Computed values

Q: What does DFT (r2SCAN) give for a Ga atom (bonded to 5 O at 1.88 to 2.03 Å) in amorphous InGaZnO4 of low density (4.75 g/cm³) (defect-free, quenched sample 3) (remark: such values missed their lab check; a learned potential made the glass)?
A: The quadrupole coupling C_Q of ⁷¹Ga is -14.6 MHz and the field-gradient asymmetry η is 0.66.

Task: estimate the transition-state theory on rev-vdW-DF2//r2SCAN+rVV10 result for the reaction [CHO2]* + Ru(EtCp)2 → EtCp* + [CHO2]Ru(EtCp) (Ru(EtCp)2 = bis(ethylcyclopentadienyl)ruthenium) at a full inhibitor layer of HCOOH (bound by HCOOH + OH* → CHO2* + H2O; 1.4 per nm²), less one molecule per cell, on methylated amorphous SiO2 (a model of SiOCH), with 2.8 Si-CH3 and 1.4 OH per nm² (1.45 nm² cell, gas at 10 Pa) (remark: not checked against measurements; from a constrained structure, not a true saddle; one patch of a glass that a learned potential made; the slab may have a lower form; with estimated vibrations).
Answer: log10 of the rate constant of the reaction from the adsorbed state in s⁻¹ (250 °C) -18.6